formula; space group; theory; formation energy from the elements [eV/atom]
Ba6SbO4(AsO4)3; R3m; r2SCAN meta-GGA; -2.47
Rb2Re3N6H; P63/mcm; r²SCAN+rVV10; -0.08
gamma-MoNi3; -; r2SCAN meta-GGA; -0.05
TaWAu; P4/nmm; DFT (PBEsol); -0.06
TiSi(P2O7)2; P-3; r²SCAN+rVV10; -2.62
Ba4Sb2Te; Pbam; r²SCAN+rVV10; -1.43
MgBe4TeSe4; Cc; r²SCAN+rVV10; -0.92
HfSnB; R-3m; r2SCAN meta-GGA; -0.59